When Ga(NH$_3$)$_3$F$_3$ (space group P2$_1$/c, No. 14) is calculated with r2SCAN+rVV10, the electrons per atom (filled shells, Ga 4s) is 0.6, the band centre from the valence band top (filled shells, Ga 4s) is -5.46 eV, the electrons per atom (filled shells, Ga 4p) is 0.7, the band centre from the valence band top (filled shells, Ga 4p) is -3.05 eV, the electrons per atom (filled shells, N 2p) is 4.3 and the band centre from the valence band top (filled shells, N 2p) is -4.25 eV.
When Sr3Ir2Sn4 (space group C2/m) is calculated with r2SCAN, the interband ε2 (0.5 eV) is 29, the interband ε2 (0.75 eV) is 27, the interband ε2 (1 eV) is 24, the interband ε2 (1.25 eV) is 19, the interband ε2 (1.5 eV) is 16 and the interband ε2 (2 eV) is 15.
When CsBaFe3F12 (space group C2/c) is calculated with r2SCAN+U, the electrons per atom (filled shells, Cs 5p) is 6.0, the band centre from the valence band top (filled shells, Cs 5p) is -4.92 eV, the electrons per atom (filled shells, Ba 5p) is 6.0, the band centre from the valence band top (filled shells, Ba 5p) is -9.19 eV, the electrons per atom (filled shells, Fe 3d) is 5.5 and the band centre from the valence band top (filled shells, Fe 3d) is -5.25 eV.
When BaSbTe$_3$ (space group P2$_1$2$_1$2$_1$, No. 19) is calculated with r2SCAN+rVV10 shifted to the HSE06 gap, the calculated onset above band gap is 0.31 eV, the onset of direct absorption at 10 per μm is 1.20 eV, the direct absorption at 589 nm is 54 per μm and the efficiency of an ideal solar cell 0.5 μm thick by direct absorption is 17.6 %.
We ran r2SCAN on the titanium vanadium boride TiVB$_2$ (space group Amm2, No. 38) and found that its colour CIELAB (L*) is 74, its colour CIELAB (a*) is 3, its colour CIELAB (b*) is 0.00 and its colour CIELAB (C*) is 3.
We ran r2SCAN on the W-Mo compound W$_2$Mo$_5$ (space group C2/m, No. 12) and found that its bulk modulus is 286 GPa.
We ran r2SCAN+rVV10 on bulk Janus 3R-molybdenum sulfoselenide and found that its distance to the next valence band is 1.84 eV.
When the Ba-Ni-Cu compound BaNi$_3$Cu$_2$ (space group P6/mmm, No. 191) is calculated with r2SCAN, the states at the Fermi level is 0.74 per eV per atom.
When monostrontium ruthenate (SrRuO$_3$) (space group Cmmm, No. 65) is calculated with r2SCAN, the states at the Fermi level per eV per atom of its element (Sr 4d) is 0.032, the states at the Fermi level per eV per atom of its element (Ru 4d) is 0.90 and the states at the Fermi level per eV per atom of its element (O 2p) is 0.13.
When the V-Cr-Fe compound VCrFe (space group P4/nmm, No. 129) is calculated with r2SCAN, the volume is 13 Å³ per atom.
We ran r2SCAN+rVV10 on Rb$_2$TcOCl$_5$ (space group I4mm, No. 107) and found that its electrons per atom (filled shells, Rb 4p) is 6.0, its band centre from the valence band top (filled shells, Rb 4p) is -9.79 eV, its electrons per atom (filled shells, Tc 4d) is 4.9, its band centre from the valence band top (filled shells, Tc 4d) is -4.01 eV, its electrons per atom (filled shells, O 2p) is 4.4 and its band centre from the valence band top (filled shells, O 2p) is -5.45 eV.
When WRh9Ga2 (space group P4/mmm) is calculated with r2SCAN, the calculated band gap is 0.0 eV.
When wurtzite HgTe (space group P63mc) is calculated with r2SCAN+rVV10, the absorption of a small sphere in water (400 to 700 nm) is 8.3 μm²/μm³ and the absorption of a small sphere in water (700 to 1350 nm) is 2.2 μm²/μm³.
We ran r2SCAN on ThOs2Si2 (space group I4/mmm) and found that its nearest neighbours (Os–Si) is 2.40 Å and its nearest neighbours (Th–Os) is 3.23 Å.
When Ta3ReRu (space group P4/mmm) is calculated with r2SCAN, the mean Bader charge (Ta) is 0.82 e, the mean Bader charge (Re) is -1.26 e and the mean Bader charge (Ru) is -1.20 e.
When C$_{15}$H$_{15}$FN$_4$O$_2$S$_2$ (space group P-1, No. 2) is calculated with r2SCAN+rVV10, the field gradient Vzz (F) is 27.1 ×10²¹ V/m² and the field gradient's asymmetry (F) is 0.26.